DFT results

formula	space group	method	result
KPbDyBr6	P-31c	r2SCAN+rVV10	nearest-neighbour bond length d(Dy–Br) 2.79 angstrom; nearest-neighbour bond length d(Pb–Br) 3.02 angstrom; nearest-neighbour bond length d(K–Br) 3.24 angstrom
BiCu3S4	Pmn21	r²SCAN	average Bader volume per Bi atom 25.1 Å^3; average Bader volume per Cu atom 13.4 Å^3; average Bader volume per S atom 24.0 Å^3
Ag3ClF2	Pmmn	r²SCAN	E_hull 3 meV atom⁻¹; cohesive energy of the solid 2.93 eV/atom; mass per unit volume 6.61 g/cm^3
Li2UF5	Pmmn	r2SCAN+U	modulus of the U atomic spin moment with SO coupling 2.42 Bohr magnetons